With r2SCAN+rVV10, we obtain for the etch step (*Ge)2(*GeH)Ge(OH) + HCl(g) → (*Ge)2(*GeH)GeCl + H2O(g) (HCl replacing OH) on OH/H-terminated Ge(100)-(2×1) (one of each per dimer, all OH on one side of the row) (at the Ge that starts bonded to O at 1.80, Ge at 2.44, Ge at 2.45 and Ge at 2.52 Å, whose 1.80 Å bond breaks, 1.28 nm² cell) (remark: this method missed its lab check on barriers; a higher saddle may lie on the way; the saddle covers only a later part of the step; the saddle covers only part of the step) a reverse barrier height measured from the adsorbed product state of 0.62 eV.